hybrid DFT (HSE06) run on tetragonal MgNb2Ni3 (#123), -0.8% biaxial strain in the (001) plane (remark: without LO-TO splitting) finished: top zone-centre optical mode = 286 cm-1
DFT (PBEsol) run on Ir2CuAl (Fm-3m) (remark: without LO-TO splitting) finished: top zone-centre optical mode = 327 cm-1
SevenNet-l3i5 (machine-learned potential) run on orthorhombic CuAuSn8 (#21) (remark: without LO-TO splitting) finished: top zone-centre optical mode = 132 cm-1
PET-MAD-S 1.6 (machine-learned potential) run on orthorhombic YRhC2 (#38) (remark: without LO-TO splitting) finished: top zone-centre optical mode = 1425 cm-1